Calculated properties

1. CoNb2O6 (Pbcn): r²SCAN+U C11 235 GPa, C12 124 GPa, C13 129 GPa, C22 229 GPa, C23 104 GPa, C33 279 GPa
2. CaS3Sn (#14): r²SCAN+rVV10 occupation n_5s per Sn atom 1.2, centre of gravity of the occupied Sn 5s states with respect to the top of the valence band -8.27 eV, occupation n_5p per Sn atom 2.0, occupation n_3p per S atom 4.9, centre of gravity of the occupied S 3p states with respect to the top of the valence band -1.96 eV
3. S7Sc2Y3 (#8): DFT (r2SCAN) spectral reflectance R(λ) at 450 nm 23 %, spectral reflectance R(λ) at 550 nm 18 %, spectral reflectance R(λ) at 633 nm 15 %, spectral reflectance R(λ) at 650 nm 14 %
4. AuCu4Ge3Sr2 (#115): DFT (r2SCAN) energy width ΔE of the hyperbolic window 0.00 eV, avg. Im ε_inter for λ from 800 to 2500 nm 34
5. F6GaKZn (#74): r²SCAN + spin-orbit coupling spin splitting of the valence band 0.00 meV, linear-in-k valence-band spin-splitting parameter 0.00 eV Å, magnitude of the conduction-band spin splitting 0.00 meV, conduction-band spin-splitting coefficient α 0.00 eV Å
6. Ba2P6O17 (P21/c): r²SCAN shifted to the HSE06 gap long-wavelength limit of the optical refractive index n_∞ 1.48, ion-clamped dielectric constant 2.20, refractive index n (λ = 589 nm) 1.49, optical birefringence (λ → ∞) 0.036, 589 nm birefringence 0.037, Abbe number 76
7. TiNbNi (Ima2): DFT (r2SCAN) absorption cross section per particle volume (C_abs/V) for a small sphere immersed in water, 400 to 700 nm 13 μm²/μm³, absorption cross section per particle volume (C_abs/V) for a small sphere immersed in water, 700 to 1350 nm 3.4 μm²/μm³
8. AuHf3N (#63): DFT (r2SCAN) Re(ε) at 633 nm 5.9, dielectric loss factor ε″ at 633 nm wavelength 19